[r2SCAN meta-GGA] monoclinic Sc8RhPd2 in C2/m, #12: ΔH_f = -0.55 eV atom⁻¹
[r2SCAN meta-GGA] triclinic KLi3TiO4 in P-1, #2: ΔH_f = -2.54 eV atom⁻¹
[r2SCAN meta-GGA] hexagonal Pm(OH)3 in P63/m, #176: ΔH_f = -2.08 eV atom⁻¹
[r2SCAN meta-GGA] La3YSn12 in P4/mmm: ΔH_f = -0.52 eV atom⁻¹